Formula	Symmetry	Theory	Remark	ω_max(Γ) [cm^-1]
FrRbMnF₆	F4̄3m	PBEsol	without LO-TO splitting	603
La2ScTiO6	P21/c	MACE-MPA-0 (machine-learned potential)	without LO-TO splitting	563
In₂Ga₂BAs₅	Cm	PBEsol	without LO-TO splitting	586
W₃MoCr₂	P4/mmm	PET-OMat-S (machine-learned potential)	without LO-TO splitting	309
TiCoAl	P6̄2m	PET-OMat-S (machine-learned potential)	without LO-TO splitting	371
Ba2Ca3Ag2	C2/m	PBEsol	without LO-TO splitting	163
Sc₆Ag₅Sn	Immm	PBEsol	without LO-TO splitting	228
LuCoH3	Cmcm	MACE-MPA-0 (machine-learned potential)	without LO-TO splitting	1512
RuCuAl₄	P4/nbm	PET-OMAD-S (machine-learned potential)	without LO-TO splitting	356
CuAsSe2	Pnma	rVV10	without LO-TO splitting	226
HfNbSn	I4/mmm	PBEsol	without LO-TO splitting	247
NbW₄Mo	Amm2	PBEsol	without LO-TO splitting	262
Au₅Ag₄Zn	P4/mmm	SevenNet-0 (machine-learned potential)	without LO-TO splitting	146
CdSnZnO₃	P2₁/m	SevenNet-l3i5 (machine-learned potential)	without LO-TO splitting	482
Ba2SrGe6	Immm	PBEsol	without LO-TO splitting	263
Ag₂CdGeSe₂Te₂	Fmm2	r²SCAN	without LO-TO splitting	242
MgCo₅Ga₄	P4/mmm	PBEsol	without LO-TO splitting	336
RbCaF3	P4/mbm	PBEsol	without LO-TO splitting	436
Pb₅SSe₂Te₂	C2/m	PBEsol	doubtful: it relaxed to a cell whose proportions differ from the given one's by over 8%; without LO-TO splitting	194
MgTiAuAg	F4̄3m	MACE-MPA-0 (machine-learned potential)	without LO-TO splitting	245
La₂RhAs₂	P6₃/mmc	PET-MAD-S 1.6 (machine-learned potential)	without LO-TO splitting	214
BiGaO3	P21/c	PBEsol	without LO-TO splitting	621
Co₂AgCu₂Al₅	Cm	EAM (force field)	doubtful: it relaxed to a cell whose proportions differ from the given one's by over 8%; without LO-TO splitting	323
Pd₆NiAl₂	Fmmm	PET-OMat-S (machine-learned potential)	without LO-TO splitting	307